Ba$_{2}$CdB$_{2}$O$_{6}$ (space group R$\bar{3}$m, #166) by vdW-DF-cx -> lowest ω$_{opt}$(Γ) (< 0 if imaginary) 55.08 cm⁻¹